{"compound": "Co2RhAl8", "space_group": "Immm, #71", "method": "r²SCAN", "intensity reflection coefficient at 450 nm [%]": 51, "intensity reflection coefficient at 550 nm [%]": 48, "intensity reflection coefficient at 633 nm [%]": 47, "intensity reflection coefficient at 650 nm [%]": 47}
{"compound": "Ba2CaYTe4", "space_group": "P2/m, #10", "method": "r2SCAN+rVV10", "intensity reflection coefficient at 450 nm [%]": 25, "intensity reflection coefficient at 550 nm [%]": 17, "intensity reflection coefficient at 633 nm [%]": 14, "intensity reflection coefficient at 650 nm [%]": 13}